DFT results

Formula, Symmetry, Method, Result, measured
IrLa2NiSi2, Imm2, r2SCAN+rVV10, D_calc 7.75 g cm⁻³; formation energy with respect to competing phases 42 meV per atom; cohesive energy 5.96 eV/atom; density of states at the Fermi level 0.71 per eV per atom, -
L-SbOF, Pnma, r2SCAN+rVV10, D_calc 5.38 g cm⁻³; formation energy with respect to competing phases -9 meV per atom; cohesive energy 4.12 eV/atom, -
L10 GaTi, P4/mmm, r2SCAN+rVV10, D_calc 6.38 g cm⁻³; formation energy with respect to competing phases -21 meV per atom; cohesive energy 4.52 eV/atom; density of states at the Fermi level 0.60 per eV per atom, -
BaGa2Ge2, I4/mmm, DFT (PBE), D_calc 5.96 g cm⁻³; formation energy with respect to competing phases 24 meV per atom; cohesive energy 3.31 eV/atom; density of states at the Fermi level 0.29 per eV per atom, -
ScN, P63/mmc, DFT (r2SCAN), D_calc 4.30 g cm⁻³; cohesive energy 6.50 eV/atom, "ScN (cubic, Fm-3m): density 4.21 g/cm³ (theoretical (fully dense) density); ScN (rock-salt, Fm-3m): cohesive energy 6.7 eV per atom"
ScCuCd, P-62m, DFT (PBEsol), D_calc 6.90 g cm⁻³; density of states at the Fermi level 0.82 per eV per atom, -
Ba2Pb, P42/mnm, rev-vdW-DF2, D_calc 4.62 g cm⁻³; formation energy with respect to competing phases 259 meV per atom; density of states at the Fermi level 0.36 per eV per atom, -
SSeTa, P3m1, DFT (LDA), D_calc 8.44 g cm⁻³; density of states at the Fermi level 0.49 per eV per atom, -